| crystal | system | theory | remark | C_Q(¹⁷O) [MHz] |
|---|---|---|---|---|
| InGaZnO4 in a low-density amorphous state at 5.53 g/cm³ | O atom (bonded to 1 In and 2 Ga; 3.21 Å from the defect) at interstitial H (charge -1; as H on metal; nearest metals In at 1.8 Å, In at 2.1 Å, Zn at 2.9 Å, In at 3.4 Å and In at 3.5 Å) | HSE06 on r2SCAN geometries | such values missed their lab check; a learned potential made the glass; usually not the lowest form at this charge | 5.94 |
| amorphous In-Ga-Zn oxide (In:Ga:Zn = 2:1:1) | O atom (bonded to 2 In and 1 Ga; 3.15 Å from the defect) at interstitial H (charge +1; as a hydroxyl; nearest metals Ga at 2.4 Å, In at 2.5 Å, Zn at 2.6 Å, In at 2.6 Å and Zn at 3.0 Å) | LAK on r2SCAN geometries | such values missed their lab check; a learned potential made the glass | 4.47 |
| amorphous In-Zn oxide (In:Zn = 1:3) | O atom (bonded to 1 In and 3 Zn; 3.16 Å from the defect) at an O vacancy (charge 0; the missing O was bonded to 1 In and 3 Zn; nearest metals Zn at 1.8 Å, Zn at 1.8 Å, Zn at 1.8 Å, In at 2.2 Å and Zn at 3.1 Å) | HSE06 on r2SCAN geometries | such values missed their lab check; a learned potential made the glass; includes a lasting rearrangement of the glass; the sign means little, as η is near 1 | 1.32 |